Computed values

According to DFT (LDA), theta-tantalum mononitride has a density of states within about 0.2 eV of the Fermi energy of 0.039 states/eV per atom.
According to optB88-vdW, L12 ZrIr3 has a density of states within about 0.2 eV of the Fermi energy of 0.724 states/eV per atom and an average band velocity magnitude at EF of 5.013 10⁵ m/s.
According to DFT-PBEsol, CsCl-type MgY has a density of states within about 0.2 eV of the Fermi energy of 1.240 states/eV per atom, an average band velocity magnitude at EF of 2.918 10⁵ m/s, a direction-averaged Drude plasma frequency of 3.781 eV and a ρ0λ averaged over transport directions of 11.27 10⁻¹⁶ Ω m².
According to PBE+D3(BJ), hexagonal AgGa (P-6m2) (remark: doubtful) has a density of states within about 0.2 eV of the Fermi energy of 0.251 states/eV per atom.
At the DFT (r2SCAN) level, orthorhombic Ta3VC4 (Cmmm) (same cell size and shape as Ta3NbC4) shows a density of states within about 0.2 eV of the Fermi energy of 0.382 states/eV per atom.
At the DFT-PBEsol level, orthorhombic WNbC2 (Pmm2) shows a density of states within about 0.2 eV of the Fermi energy of 0.607 states/eV per atom, an average band velocity magnitude at EF of 3.663 10⁵ m/s, a direction-averaged Drude plasma frequency of 5.031 eV and a ρ0λ averaged over transport directions of 8.596 10⁻¹⁶ Ω m².
At the r2SCAN+D3(BJ) level, trigonal InBSbP (P3m1) shows a density of states within about 0.2 eV of the Fermi energy of 0.297 states/eV per atom and an average band velocity magnitude at EF of 7.706 10⁵ m/s.
According to DFT (r2SCAN), WC-type tungsten mononitride has a density of states within about 0.2 eV of the Fermi energy of 0.499 states/eV per atom, an average band velocity magnitude at EF of 7.250 10⁵ m/s, a direction-averaged Drude plasma frequency of 8.515 eV, a ħω_p,ab of 8.376 eV, an ωp ∥ c of 8.788 eV and a ρ0λ averaged over transport directions of 5.243 10⁻¹⁶ Ω m².
According to PBE+D3(BJ), trigonal AgAu3 (P-3m1) has a density of states within about 0.2 eV of the Fermi energy of 0.281 states/eV per atom and an average band velocity magnitude at EF of 12.70 10⁵ m/s.
At the DFT-PBE level, tetragonal IrCuAl2 (P4/mmm) shows a density of states within about 0.2 eV of the Fermi energy of 0.280 states/eV per atom, a direction-averaged Drude plasma frequency of 5.483 eV, a ħω_p,ab of 4.993 eV, an ωp ∥ c of 6.350 eV, a ρ0λ averaged over transport directions of 13.16 10⁻¹⁶ Ω m² and an in-plane ρ0 × λ (⊥ c) of 17.32 10⁻¹⁶ Ω m².
At the vdW-DF level, 4H-elemental silver (P6_3/mmc) shows a density of states within about 0.2 eV of the Fermi energy of 0.275 states/eV per atom and an average band velocity magnitude at EF of 14.23 10⁵ m/s.
According to PBE+D3, tetragonal In2BP2As (I-4m2) (remark: doubtful) has a density of states within about 0.2 eV of the Fermi energy of 0.067 states/eV per atom.
According to WC, AlB2-type yttrium diboride (under biaxial strain of +1.5% in the (10-10) plane, other dimensions fixed) has a density of states within about 0.2 eV of the Fermi energy of 0.337 states/eV per atom, an average band velocity magnitude at EF of 5.980 10⁵ m/s, a strain energy of 6.958 meV/atom and a mean in-plane normal stress in the tension-positive convention of 6.268 GPa.
At the DFT-PBEsol level, B2 ZrRu (Pm-3m) (at 2 GPa) shows a density of states within about 0.2 eV of the Fermi energy of 0.305 states/eV per atom, an average band velocity magnitude at EF of 7.056 10⁵ m/s, a direction-averaged Drude plasma frequency of 5.047 eV and a ρ0λ averaged over transport directions of 15.30 10⁻¹⁶ Ω m².
According to DFT-PBE, famatinite Cu3SbS4 (I-42m) (at 12 GPa) has a density of states within about 0.2 eV of the Fermi energy of 0.148 states/eV per atom.
At the r2SCAN+SOC level, tetragonal YC2 (I4/mmm) (at 6 GPa) shows a density of states within about 0.2 eV of the Fermi energy of 0.234 states/eV per atom and an average band velocity magnitude at EF of 9.926 10⁵ m/s.
According to DFT-PBEsol, CuTlTe2 (I-42d) has a density of states within about 0.2 eV of the Fermi energy of 0.122 states/eV per atom, a G_VRH of 16.99 GPa, a modulus of elasticity (Hill average) of 45.35 GPa, a C11 of 59.41 GPa, a C12 of 39.46 GPa and a C13 of 38.47 GPa.
According to DFT (r2SCAN), VMoCSi (P3m1) has a density of states within about 0.2 eV of the Fermi energy of 0.701 states/eV per atom, an average band velocity magnitude at EF of 2.617 10⁵ m/s, a direction-averaged Drude plasma frequency of 3.721 eV, a ħω_p,ab of 3.845 eV, an ωp ∥ c of 3.461 eV and a ρ0λ averaged over transport directions of 11.73 10⁻¹⁶ Ω m².
According to WC, body-centered cubic tantalum metal has a density of states within about 0.2 eV of the Fermi energy of 1.310 states/eV per atom, an average band velocity magnitude at EF of 6.127 10⁵ m/s, a direction-averaged Drude plasma frequency of 9.102 eV and a ρ0λ averaged over transport directions of 4.122 10⁻¹⁶ Ω m². Experimentally, it has a plasma energy of 6.2 eV.
At the DFT (LDA) level, trigonal ZrNb2C3 (P-3m1) shows a density of states within about 0.2 eV of the Fermi energy of 0.315 states/eV per atom.
According to revPBE, anti-NiAs-type niobium mononitride (at a pressure of 4 GPa) has a density of states within about 0.2 eV of the Fermi energy of 0.206 states/eV per atom and an average band velocity magnitude at EF of 4.458 10⁵ m/s.
According to DFT-PBEsol, hexagonal ordered Ta0.5Nb0.5C (P-6m2) has a density of states within about 0.2 eV of the Fermi energy of 0.807 states/eV per atom, an average band velocity magnitude at EF of 3.423 10⁵ m/s, a G_VRH of 125.3 GPa, a modulus of elasticity (Hill average) of 329.8 GPa, a C11 of 503.0 GPa and a C12 of 187.5 GPa.
At the MS2 level, cubic WSi (Pm-3m) shows a density of states within about 0.2 eV of the Fermi energy of 1.082 states/eV per atom and an average band velocity magnitude at EF of 4.696 10⁵ m/s.
According to DFT-PBE, NbTa2CN2 (P-6m2) has a density of states within about 0.2 eV of the Fermi energy of 0.410 states/eV per atom.